Computed values

InAlTeSe<sub>2</sub> (Cm); TASK; conduction-band effective mass: 0.24 m0
KCdInCl<sub>6</sub> (P312), at the lattice parameters of RbCdInCl<sub>6</sub>; DFT (r2SCAN); conduction-band effective mass: 0.66 m0
C<sub>6</sub>BrI<sub>2</sub>N<sub>3</sub>O<sub>6</sub> (C2); DFT-LDA (remark: doubtful); conduction-band effective mass: 4.64 m0
ordered BiSbS<sub>0.5</sub>Te<sub>2.5</sub> (R3m), uniaxially strained by +2% along [11-20]; DFT-LDA; conduction-band effective mass: 0.19 m0
PbTiO<sub>3</sub> (lead titanium oxide) (Amm2); hybrid DFT (HSE06); conduction-band effective mass: 0.81 m0
Cd<sub>4</sub>Be<sub>3</sub>S<sub>6</sub>Se (R3m); DFT (PBEsol); conduction-band effective mass: 0.21 m0
Al2NbVO8 (Pmma), -1.2% biaxial strain in the (001) plane; DFT (PBEsol) (remark: doubtful); conduction-band effective mass: 3.60 m0
anti-K2NiF4-type Ca<sub>4</sub>As<sub>2</sub>O, under biaxial strain of +1.5% in the (100) plane; GLLB-SC; conduction-band effective mass: 0.33 m0
CuAg<sub>2</sub>NbS<sub>3</sub>Te (Cc); DFT (r2SCAN); conduction-band effective mass: 1.21 m0
gamma-selenium(IV) oxide, under biaxial strain of -2% in the (001) plane; rev-vdW-DF2 (remark: doubtful); conduction-band effective mass: 1.08 m0
WAlO<sub>4</sub> (C2/m), under biaxial strain of +1% in the (100) plane; r²SCAN-L (remark: doubtful); conduction-band effective mass: 3.83 m0
beta-magnesium molybdate (C2/m), uniaxially strained by +3% along [100]; DFT (PBEsol); conduction-band effective mass: 3.08 m0
Tl<sub>2</sub>InBr<sub>4</sub>Cl (I4mm); DFT (r2SCAN); conduction-band effective mass: 0.61 m0
Sr2TeSeV4O16 (C2/m), +1.5% uniaxial strain along [100], other dimensions held; DFT (PBEsol); conduction-band effective mass: 1.15 m0
cubic CaSiO3 perovskite (Pm-3m), at 3 GPa; hybrid DFT (HSE06); conduction-band effective mass: 0.38 m0
ordered Mg<sub>0.25</sub>Hg<sub>0.25</sub>Cd<sub>0.5</sub>Te (R3m), at the lattice parameters of MgHgZn<sub>2</sub>Te<sub>4</sub>; DFT (r2SCAN); conduction-band effective mass: 0.09 m0